## Si-terminated bare CoSi₂(111) surface (outermost trilayer Si-Co-Si), surface Co atom (bonded to 6 Si, and to C of the adsorbate; 0.5 Å below the adsorbate-free surface's top heavy atom) beside reacted CF2 (split into CF (on Co and Si) and F (on Si)), adsorbed at a surface density of 0.91 × 10¹⁴ per cm²
r2SCAN ΔSCF on r2SCAN+rVV10 geometries results
remark: its lab check passed, but had no case like this; its calibration, in a metal, may not carry over; other products may be lower
Co 2p3/2 core-electron binding energy (CEBE) from EF on a scale anchored to one measured line: 778.26 eV

## amorphous Si₃N₄ with 4.3×10¹⁴ cm⁻² NH₂ and 4.3×10¹⁴ cm⁻² NH, MoOF4 adsorbed on a full inhibitor layer of acetylacetone (enol) (bound by Hacac + NH2* → C5H7O2* + NH3; 3.4 per nm²), cell footprint 1.16 nm²
transition-state theory on HSE06-D3(BJ)//r2SCAN+rVV10 results
remark: not checked against measurements; one patch of a glass that a learned potential made; the slab has a lower form; with estimated vibrations
Arrhenius activation energy for molecular desorption (400 °C): 1.12 eV
decadic logarithm of the molecular desorption rate constant in s⁻¹ at 250 °C: 5.0
decadic logarithm of the molecular desorption rate constant in s⁻¹ at 400 °C: 7.5
decadic logarithm of the molecular desorption rate constant in s⁻¹ at 550 °C: 9.0

## amorphous indium gallium zinc oxide with an atomic ratio of In:Ga:Zn = 1:1:2, Zn atom (bonded to 4 O; 2.30 Å from the defect) at interstitial H (charge +1; as a hydroxyl; nearest metals Zn at 2.3 Å, Zn at 2.5 Å, Ga at 2.5 Å, In at 2.9 Å and Ga at 3.0 Å)
r2SCAN results
remark: not checked against measurements; a learned potential made the glass; without the cell's charged background, about 0.2 eV higher per unit of positive charge; with the core hole its sign may differ
initial-state contribution to the Zn 1s binding energy shift from the average over Zn atoms in the defect-free film: -0.21 eV
defect-induced initial-state shift in the Zn 1s binding energy of the same atom: 0.24 eV

## amorphous indium gallium zinc oxide with an atomic ratio of In:Ga:Zn = 1:1:4, O atom (neighbours Ga at 1.83 Å (which has 4 O), Ga at 1.94 Å (5 O), Zn at 1.96 Å (4 O)), pristine, quenched model 2, 1 eV broadening, energies calibrated against the measured ZnO peak
r2SCAN with half a core hole results
remark: such values missed their lab check; a learned potential made the glass
rising-edge energy at 0.25 Mb in the O K-edge absorption spectrum: 532.38 eV
absorption-weighted mean photon energy ⟨E⟩ at the O K edge from 528 to 548 eV: 539.22 eV
location of the 1st of 2 maxima in the O K-edge absorption cross-section: 534.4 eV
E_peak (O K-edge XAS, 2nd of 2 peaks): 537.8 eV

## copper in Fm-3m, interstitial O-O pair, 3.73 Å pair in a 108-site cell, 6 Cu in the first shell of each O, 1 host atom common to both
r2SCAN results
V_rel(pair) − ΣV_rel(isolated defects): 0.4 Å3
maximum displacement d_max of the host atoms: 0.25 Å
net Bader charge of oxygen: -1.13 e
closest O-Cu contact: 1.87 Å

## hexagonal gallium nitride, Ge substituting for N (Ge_N), net spin moment: 2 μB for charge +3, 3 μB for charge +2
HSE06 + one-dimensional multiphonon theory results
remark: one charge is never the lowest (negative U); the same atoms are lower as another defect; the spin is unsure; a lower electronic state was found; the carrier changes its orbital on the way; one vibration describes it poorly; from an extrapolated curve; other routes probably dominate; depends on where the coupling is taken; such values missed their lab check badly, and real capture can be far faster
σn (direct multiphonon, 300 K, q = +3): 6e-15 cm²
σn (direct multiphonon, 150 K, q = +3): 4.9e-15 cm²
σn (direct multiphonon, 450 K, q = +3): 8.4e-15 cm²
Cn (300 K, direct multiphonon capture, defect charge q = +3 before capture): 1.6e-07 cm³/s
Eσ for electron capture near 300 K, initial charge state q = +3: 0.02 eV

## amorphous In-Ga oxide (In:Ga = 1:2), O atom (neighbours Ga at 1.87 Å (which has 3 O), In at 2.17 Å (6 O), In at 2.21 Å (6 O); 2.49 Å from the defect) at an O vacancy (charge +1; the missing O was bonded to 1 In and 2 Ga; nearest metals Ga at 1.8 Å, Ga at 2.0 Å, In at 2.3 Å, In at 3.3 Å and Ga at 3.5 Å)
HSE06 on r2SCAN geometries results
remark: not checked against measurements; a learned potential made the glass; it may ionize in a larger cell; this form is never the stable one in HSE06
¹⁷O isotropic hfcc: -90.0 MHz
principal value of A(¹⁷O) with the smallest magnitude: -76.0 MHz
intermediate-magnitude principal component of the oxygen-17 hyperfine interaction: -76.0 MHz
largest-magnitude ¹⁷O A-tensor principal component: -117 MHz

## AlN in the NaCl (B1) structure containing 4.17% magnesium and 4.17% titanium on the metal sites, zero pressure, one Al₄₄Mg₂Ti₂N₄₈ SQS
r2SCAN+rVV10 results
mean Al charge state from Bader partitioning, positive for electron loss: 2.54 e
mean Ti charge state from Bader partitioning, positive for electron loss: 2.12 e
mean Mg charge state from Bader partitioning, positive for electron loss: 1.71 e
mean N charge state from Bader partitioning, positive for electron loss: -2.49 e

## gaseous SiO, name: silicon monoxide
CCSD(T)//ωB97X-D3(BJ) results
ionization energy without geometry relaxation: 11.57 eV
ionization energy (adiabatic): 11.55 eV

## reaction of [In(H₂O)₆]³⁺ with C₃H₃NS in water to yield [In(C₃H₃NS)(H₂O)₅]³⁺ and H₂O, ligand, in any protonation state: thiazole
LC-ωPBE-D3(BJ)/SMD//B3LYP-D4 with no outer waters results
remark: the same calculation in ωB97M-V/SMD missed its lab check; the method's mean absolute error on like measurements is 8.8 log units
log10 of the association constant at 25 °C: 3.4

## ruthenium aluminide in Pm-3m, vacancy on the Al sublattice (V_Al)
RPBE + transition-state theory with r2SCAN vibrations results
remark: the same calculation in r2SCAN missed its lab check on diffusion in compounds; its lowest form is Ru vacancy plus Ru on Al's site; uses lower magnetic states in which it wasn't relaxed
log₁₀ of the defect's own diffusivity (cm²/s, not multiplied by defect concentration) at 300 °C: -23.9

## indium arsenide in F-43m, Al replacing In at the coherent twin interface with (111) twin plane, rotation-type twin, total supercell charge 0
r2SCAN results
remark: not checked against measurements
ΔE_seg (site adjacent to the fault plane, nearest position, negative = segregation favored): 0.014 eV
segregation energy at the lowest-energy site near the fault (negative = bound): -0.004 eV
change in fault energy per 1% of sites, estimated for a dilute random solid solution: 0.0 mJ/m²

## NiI_ads → Ni_ads + I_ads on NiSi₂(111), Si-terminated
RPBE//rev-vdW-DF2 results
remark: this method puts whole depositions too far uphill
energy change of the surface reaction, each species adsorbed on its own: 0.03 eV

## La-doped layered hexagonal GaN (16.7% of cation sites, layers held flat), epitaxially strained to the (0001) plane of the wurtzite phase at +2% biaxial strain, single Ga₄₀La₈N₄₈ SQS
r2SCAN results
remark: not checked against measurements
energy difference from the wurtzite film, E − E_film(wurtzite): 386.0 meV per formula unit

## non-crystalline Al₂O₃ with 7.2 surface OH groups per square nanometer, reaction O-H* + Ru(EtCp)2 → O-Ru(EtCp)* + EtCpH (Ru(EtCp)2 = bis(ethylcyclopentadienyl)ruthenium) at a full inhibitor layer of acetic acid (bound by AcOH + OH* → C2H3O2* + H2O; 5.4 per nm²), less one molecule per cell,, in-plane cell area 1.11 nm², pressure of the gas 10 Pa
transition-state theory on optB88-vdW//r2SCAN+rVV10 results
remark: not checked against measurements; one patch of a glass that a learned potential made; the reference layer relaxed to a lower form; the slab has a lower form; with estimated vibrations
base-10 logarithm of the product desorption rate constant in s⁻¹ at 250 °C: 12.4

## reaction CO* → C* + O* on Ru/Si-terminated CsCl-type RuSi(110)
rev-vdW-DF2 results
remark: not checked against measurements
energy change of the surface reaction, each species adsorbed on its own: 0.97 eV